At the DFT-r2SCAN level, tetragonal NpSb (P4/mmm) (remark: doubtful: it relaxed to a cell whose proportions differ from the given one's by over 8%) shows a formation energy of -0.73 eV per atom.
At the DFT (LDA) level, Nb4GaC3 (P63/mmc) shows a density of states within about 0.4 eV of the Fermi level of 0.315 states/eV per atom.
At the DFT-PBEsol level, rhombohedral IrBa$_4$Se$_6$ (R$\bar{3}$c) shows a volume of 29.0 Å³ per atom.
At the DFT-r2SCAN level, orthorhombic SnInAu$_6$ (Fmmm) shows a lattice constant a of 7.375 Å, a lattice constant b of 7.380 Å, a lattice constant c of 11.31 Å, a density of 15.28 g/cm³ and a mean distance to the nearest neighbour of 2.801 Å.
At the DFT-PBE level, SrMn2Al9 (P6/mmm) shows a formation energy of -0.21 eV per atom.
According to mBEEF, trigonal ZnCoSr$_2$O$_2$Se$_2$ (P3m1) has a net magnetic moment of 0.38 μB per atom.
According to DFT-HSE06, tetragonal IrTi$_2$Si$_2$ (P4/mbm) (remark: without LO-TO splitting) has a highest zone-center phonon frequency of 495 cm⁻¹.
According to r²SCAN+D3(BJ), monoclinic PtTiS$_4$ (P2/m) has a lattice constant a of 5.643 Å, a lattice constant b of 3.483 Å, a lattice constant c of 5.831 Å, a density of 5.381 g/cm³, a mean distance to the nearest neighbour of 2.403 Å and a β of the conventional cell of 91.40 °.
According to rev-vdW-DF2, monoclinic W$_3$TaS$_5$Te$_3$ (Pm) has a formation energy of -0.65 eV per atom.
According to DFT-HSE06, triclinic MoNb$_2$TaC$_4$ (P1) (ordered P1 structure) (remark: doubtful: it includes the strain energy of another functional's geometry) has an energy relative to the C2/m order of -11.12 meV/atom.
According to HSE06+D3(BJ), In3Se4 (R-3m) (at 2 GPa) has a calculated band gap of 0.00 eV. Experiment gives In3Se4 (phase not stated) an optical gap of 0.55 eV (approximate, self-doped n-type).
According to DFT-PBEsol, tetragonal CoRuSi (P4/nmm) (ε$_{biax}$ = +3% in the (001) plane) has a strain normal to the (001) plane of -2.331 %.